DFT results

[transition-state theory on rev-vdW-DF2//r²SCAN+rVV10] pristine W(110), reaction [C4H7O]* + Hf(NMe2)4 → NMe2* + [C4H7O]Hf(NMe2)3* (Hf(NMe2)4 = tetrakis(dimethylamido)hafnium) at a full inhibitor layer of butanal (bound by butanal → C4H7O* + ½ H2; 4.0 per nm²), lateral cell area 1.48 nm², under 10 Pa of gas (remark: not checked against measurements; from a constrained structure, not a true saddle; the final products' energy is unknown; with estimated vibrations): log10(r_net / s⁻¹) per site at 150 °C, competing reactions neglected = -47.8, log10(r_net / s⁻¹) per site at 250 °C, competing reactions neglected = -40.0, log10(r_net / s⁻¹) per site at 350 °C, competing reactions neglected = -34.6
[B2GP-PLYP-D3(BJ)//ωB97X-D3(BJ)] gas-phase ion-pair formation e⁻ + Ta(NtBu)Cl → TaCl⁻ + NtBu⁺ (rearranged) + e⁻ (remark: not checked against measurements; includes a large, rough spin-orbit shift): thermochemical threshold Eth(0 K) = 11.14 eV